Relaxed structures from a DFT study of SiMe3(NMe2) adsorbed on GaN(10-10), with one F on each top Ga and one H on each top N

They can include metastable forms and reference structures, such as a clean host or a free molecule. Learned potentials proposed many of the starting structures, and made any amorphous part.

A slab (C5F12Ga48H27N49Si), relaxed in r2SCAN+rVV10 with the first 60 atoms held:
142
Lattice="10.8451 0 0 -4.9375 9.0948 0 0 0 33" pbc="T T F"
F 1.775 0.061 5
F 4.566 1.577 5.001
F 7.358 3.093 5.001
F -0.695 4.609 5
F 2.098 6.124 5
F 4.889 7.641 5
H 8.356 1.256 5.646
H 0.303 2.772 5.646
H 3.095 4.287 5.646
H 5.887 5.803 5.646
H -2.166 7.319 5.646
H 0.626 8.835 5.646
Ga 1.409 0.735 6.594
N 8.537 0.923 6.599
Ga 4.201 2.25 6.594
N 0.484 2.439 6.599
Ga 6.993 3.766 6.594
N 3.276 3.954 6.599
Ga -1.06 5.282 6.594
N 6.068 5.47 6.599
Ga 1.732 6.798 6.594
N -1.985 6.986 6.599
Ga 4.524 8.314 6.594
N 0.807 8.502 6.599
Ga 6.811 0.772 7.478
N 3.098 0.953 7.52
Ga -1.242 2.288 7.478
N 5.89 2.469 7.52
Ga 1.55 3.803 7.478
N -2.163 3.984 7.52
Ga 4.343 5.319 7.478
N 0.629 5.5 7.52
Ga -3.711 6.835 7.478
N 3.421 7.016 7.52
Ga -0.918 8.351 7.478
N -4.632 8.532 7.52
Ga 0 0 9.345
N 7.122 0.199 9.311
Ga 2.792 1.516 9.345
N -0.931 1.714 9.311
Ga 5.585 3.031 9.345
N 1.862 3.23 9.311
Ga -2.469 4.547 9.345
N 4.654 4.746 9.312
Ga 0.324 6.063 9.345
N -3.399 6.262 9.311
Ga 3.116 7.579 9.345
N -0.607 7.777 9.311
Ga 5.423 0 10.237
Ga 8.214 1.516 10.238
Ga 0.162 3.032 10.237
Ga 2.954 4.548 10.237
Ga 5.746 6.063 10.238
Ga -2.307 7.579 10.237
N 1.7 0.198 10.264
N 4.492 1.714 10.264
N 7.284 3.23 10.265
N -0.769 4.745 10.264
N 2.023 6.261 10.264
N 4.816 7.777 10.264
Ga 1.396 0.758 12.097
N 8.519 0.955 12.069
Ga 4.188 2.275 12.096
N 0.466 2.471 12.069
Ga 6.98 3.789 12.096
N 3.258 3.987 12.069
Ga -1.073 5.305 12.095
N 6.05 5.502 12.069
Ga 1.72 6.822 12.096
N -2.003 7.018 12.068
Ga 4.511 8.337 12.096
N 0.79 8.534 12.068
Ga 6.818 0.759 12.987
N 3.096 0.957 13.022
Ga -1.234 2.272 12.988
N 5.888 2.472 13.022
Ga 1.559 3.788 12.987
N -2.164 3.986 13.019
Ga 4.349 5.306 12.987
N 0.629 5.502 13.018
Ga -3.705 6.823 12.985
N 3.42 7.02 13.022
Ga -0.911 8.339 12.983
N -4.634 8.535 13.022
N 7.126 0.195 14.812
N -0.926 1.707 14.815
N 1.866 3.223 14.814
Ga -2.478 4.564 14.848
N 4.654 4.742 14.811
Ga 0.315 6.08 14.847
N 7.445 6.258 14.808
N -0.604 7.776 14.806
Ga 10.838 0.009 14.858
Ga 2.789 1.528 14.857
Ga 5.576 3.047 14.855
Ga 3.108 7.595 14.856
N 1.72 0.162 15.724
Ga 8.225 1.498 15.734
N 4.516 1.681 15.732
Ga 0.171 3.015 15.729
N 7.303 3.2 15.725
Ga 2.964 4.529 15.732
N -0.752 4.715 15.718
Ga 5.758 6.039 15.737
N 2.038 6.23 15.725
Ga -2.294 7.555 15.725
N 4.831 7.739 15.734
Ga 0.499 9.072 15.735
H 1.556 0.462 16.69
H 4.331 1.985 16.695
H 7.123 3.533 16.678
H -0.931 5.045 16.672
H 1.857 6.56 16.679
H 4.68 8.06 16.697
F 8.559 0.86 17.348
F 3.314 3.9 17.347
F 6.137 5.335 17.318
F -1.904 6.85 17.307
F 0.868 8.373 17.322
F 0.504 2.413 17.359
H -0.05 0.141 18.221
H 3.526 0.083 18.185
H -4.092 7.664 18.228
H 2.7 1.681 18.271
C 3.107 0.845 18.847
C -4.512 8.468 18.84
H 3.93 1.235 19.453
H 5.543 8.021 19.451
H -0.867 7.569 19.747
Si 1.754 0.141 19.937
H 0.616 2.288 20.209
H -1.925 6.211 20.157
C -1.473 7.139 20.544
C 0.956 1.518 20.908
N -2.468 8.087 21.011
H -0.804 6.863 21.367
H 0.083 1.184 21.472
H 1.658 1.976 21.606
H 7.045 6.637 21.828
C -3.249 7.549 22.108
H -3.971 8.285 22.466
H -2.596 7.291 22.95

A slab (C5F12Ga48H27N49Si), relaxed in r2SCAN+rVV10 with the first 60 atoms held:
142
Lattice="10.8451 0 0 -4.9375 9.0948 0 0 0 33" pbc="T T F"
F 1.775 0.061 5
F 4.566 1.577 5.001
F 7.358 3.093 5.001
F -0.695 4.609 5
F 2.098 6.124 5
F 4.889 7.641 5
H 8.356 1.256 5.646
H 0.303 2.772 5.646
H 3.095 4.287 5.646
H 5.887 5.803 5.646
H -2.166 7.319 5.646
H 0.626 8.835 5.646
Ga 1.409 0.735 6.594
N 8.537 0.923 6.599
Ga 4.201 2.25 6.594
N 0.484 2.439 6.599
Ga 6.993 3.766 6.594
N 3.276 3.954 6.599
Ga -1.06 5.282 6.594
N 6.068 5.47 6.599
Ga 1.732 6.798 6.594
N -1.985 6.986 6.599
Ga 4.524 8.314 6.594
N 0.807 8.502 6.599
Ga 6.811 0.772 7.478
N 3.098 0.953 7.52
Ga -1.242 2.288 7.478
N 5.89 2.469 7.52
Ga 1.55 3.803 7.478
N -2.163 3.984 7.52
Ga 4.343 5.319 7.478
N 0.629 5.5 7.52
Ga -3.711 6.835 7.478
N 3.421 7.016 7.52
Ga -0.918 8.351 7.478
N -4.632 8.532 7.52
Ga 0 0 9.345
N 7.122 0.199 9.311
Ga 2.792 1.516 9.345
N -0.931 1.714 9.311
Ga 5.585 3.031 9.345
N 1.862 3.23 9.311
Ga -2.469 4.547 9.345
N 4.654 4.746 9.312
Ga 0.324 6.063 9.345
N -3.399 6.262 9.311
Ga 3.116 7.579 9.345
N -0.607 7.777 9.311
Ga 5.423 0 10.237
Ga 8.214 1.516 10.238
Ga 0.162 3.032 10.237
Ga 2.954 4.548 10.237
Ga 5.746 6.063 10.238
Ga -2.307 7.579 10.237
N 1.7 0.198 10.264
N 4.492 1.714 10.264
N 7.284 3.23 10.265
N -0.769 4.745 10.264
N 2.023 6.261 10.264
N 4.816 7.777 10.264
Ga 1.397 0.759 12.095
N 8.519 0.956 12.069
Ga 4.188 2.275 12.096
N 0.466 2.471 12.069
Ga 6.98 3.79 12.098
N 3.258 3.987 12.069
Ga -1.073 5.306 12.096
N 6.05 5.503 12.07
Ga 1.718 6.821 12.096
N -2.003 7.019 12.069
Ga 4.511 8.337 12.095
N 0.789 8.534 12.068
Ga 6.817 0.76 12.985
N 3.096 0.957 13.021
Ga -1.235 2.276 12.986
N 5.887 2.472 13.022
Ga 1.557 3.791 12.987
N -2.164 3.989 13.022
Ga 4.349 5.304 12.987
N 0.627 5.504 13.022
Ga -3.702 6.821 12.987
N 3.42 7.018 13.018
Ga -0.912 8.338 12.986
N -4.633 8.534 13.018
Ga -0.009 0.018 14.848
N 7.122 0.196 14.808
N -0.928 1.713 14.81
N 1.865 3.229 14.812
N 4.656 4.739 14.812
N -3.395 6.255 14.813
Ga 3.105 7.596 14.847
N -0.607 7.774 14.81
Ga 2.783 1.532 14.854
Ga 5.576 3.041 14.858
Ga -2.472 4.559 14.858
Ga 0.314 6.079 14.856
N 1.714 0.167 15.724
Ga 8.227 1.492 15.729
N 4.506 1.677 15.732
Ga 0.175 3.01 15.737
N 7.303 3.194 15.724
Ga 2.964 4.531 15.734
N -0.746 4.714 15.734
Ga 5.754 6.048 15.724
N 2.041 6.233 15.725
Ga -2.298 7.562 15.733
N 4.831 7.748 15.718
Ga 0.495 9.071 15.735
H 1.534 0.499 16.678
H 4.353 1.996 16.696
H 7.142 3.498 16.69
H -0.933 5.015 16.698
H 1.862 6.565 16.678
H 4.653 8.075 16.673
F 8.604 0.787 17.315
F 0.56 2.311 17.319
F -1.948 6.937 17.348
F 0.875 8.374 17.319
F 3.306 3.904 17.352
F 6.078 5.436 17.352
H 6.375 1.581 18.236
H 9.119 3.121 18.186
H 5.536 3.176 18.214
H 8.235 4.697 18.258
C 5.974 2.398 18.844
C 8.658 3.871 18.837
H 5.168 1.981 19.454
H -1.382 4.289 19.45
H 5.038 4.756 19.799
Si 7.345 3.073 19.931
H 8.478 0.916 20.14
H 6.102 6.098 20.245
C 5.649 5.161 20.606
C 8.153 1.673 20.859
N 6.643 4.195 21.041
H 9.037 1.992 21.416
H 4.984 5.415 21.439
H 7.46 1.204 21.559
H -2.859 5.614 21.893
C 7.431 4.697 22.149
H 8.151 3.949 22.483
H 6.783 4.936 23

A slab (C5F12Ga48H27N49Si), relaxed in r2SCAN+rVV10 with the first 60 atoms held:
142
Lattice="10.8451 0 0 -4.9375 9.0948 0 0 0 33" pbc="T T F"
F 1.775 0.061 5
F 4.566 1.577 5.001
F 7.358 3.093 5.001
F -0.695 4.609 5
F 2.098 6.124 5
F 4.889 7.641 5
H 8.356 1.256 5.646
H 0.303 2.772 5.646
H 3.095 4.287 5.646
H 5.887 5.803 5.646
H -2.166 7.319 5.646
H 0.626 8.835 5.646
Ga 1.409 0.735 6.594
N 8.537 0.923 6.599
Ga 4.201 2.25 6.594
N 0.484 2.439 6.599
Ga 6.993 3.766 6.594
N 3.276 3.954 6.599
Ga -1.06 5.282 6.594
N 6.068 5.47 6.599
Ga 1.732 6.798 6.594
N -1.985 6.986 6.599
Ga 4.524 8.314 6.594
N 0.807 8.502 6.599
Ga 6.811 0.772 7.478
N 3.098 0.953 7.52
Ga -1.242 2.288 7.478
N 5.89 2.469 7.52
Ga 1.55 3.803 7.478
N -2.163 3.984 7.52
Ga 4.343 5.319 7.478
N 0.629 5.5 7.52
Ga -3.711 6.835 7.478
N 3.421 7.016 7.52
Ga -0.918 8.351 7.478
N -4.632 8.532 7.52
Ga 0 0 9.345
N 7.122 0.199 9.311
Ga 2.792 1.516 9.345
N -0.931 1.714 9.311
Ga 5.585 3.031 9.345
N 1.862 3.23 9.311
Ga -2.469 4.547 9.345
N 4.654 4.746 9.312
Ga 0.324 6.063 9.345
N -3.399 6.262 9.311
Ga 3.116 7.579 9.345
N -0.607 7.777 9.311
Ga 5.423 0 10.237
Ga 8.214 1.516 10.238
Ga 0.162 3.032 10.237
Ga 2.954 4.548 10.237
Ga 5.746 6.063 10.238
Ga -2.307 7.579 10.237
N 1.7 0.198 10.264
N 4.492 1.714 10.264
N 7.284 3.23 10.265
N -0.769 4.745 10.264
N 2.023 6.261 10.264
N 4.816 7.777 10.264
Ga 1.396 0.758 12.1
N 8.519 0.953 12.067
Ga 4.185 2.272 12.1
N 0.466 2.471 12.068
Ga 6.977 3.789 12.094
N 3.26 3.986 12.068
Ga -1.072 5.305 12.094
N 6.05 5.503 12.068
Ga 1.722 6.823 12.093
N -2.003 7.019 12.069
Ga 4.515 8.338 12.1
N 0.789 8.535 12.068
Ga 6.818 0.758 12.985
N 3.092 0.957 13.034
Ga 9.61 2.27 12.984
N 5.887 2.471 13.022
Ga 1.561 3.788 12.985
N 8.678 3.984 13.012
Ga 4.35 5.306 12.985
N 0.632 5.503 13.012
Ga -3.706 6.825 12.984
N 3.421 7.019 13.022
Ga -0.913 8.342 12.984
N -4.631 8.539 13.034
N 7.126 0.195 14.808
N -0.924 1.701 14.808
N 1.868 3.217 14.81
Ga 8.361 4.569 14.838
N 4.654 4.741 14.809
Ga 0.315 6.088 14.838
N 7.439 6.263 14.807
N -0.605 7.784 14.807
Ga 0.007 0.011 14.88
Ga 2.781 1.516 14.878
Ga 5.575 3.045 14.854
Ga 3.109 7.594 14.854
Ga 8.231 1.495 15.728
N 4.515 1.681 15.738
Ga 0.161 3.03 15.698
N 7.306 3.198 15.726
Ga 2.963 4.522 15.729
N -0.756 4.723 15.676
Ga 5.754 6.039 15.735
N 2.039 6.226 15.726
Ga -2.292 7.551 15.734
N 4.831 7.74 15.738
Ga 0.502 9.075 15.734
N 1.72 0.163 15.792
H -0.928 5.04 16.636
H 4.335 2.01 16.693
H 7.129 3.533 16.679
H 1.854 6.557 16.679
H 4.654 8.069 16.693
H 1.562 0.462 16.779
F -1.844 6.723 17.248
F 8.577 0.804 17.323
F 3.351 3.851 17.322
F 6.119 5.354 17.329
F 0.878 8.393 17.327
F 0.401 2.557 17.373
H -3.743 7.598 18.16
H -1.514 8.785 18.17
N 1.614 0.393 19.026
C -4.019 8.203 19.029
H 5.746 8.367 19.009
C 3.064 0.225 19.053
H 3.55 1.203 19.084
H 1.712 3.588 19.131
H 9.695 1.892 19.152
H -3.783 7.58 19.905
H -1.517 8.735 19.916
C 1.855 3.16 20.121
C -0.828 1.657 20.165
Si 1.025 1.501 20.28
H 2.928 3.12 20.32
H 9.498 0.75 20.483
H -1.155 2.463 20.827
H 1.418 3.839 20.859
C 1.456 0.792 21.965
H 2.534 0.708 22.115
H -3.919 8.898 22.121
H 1.07 1.444 22.753
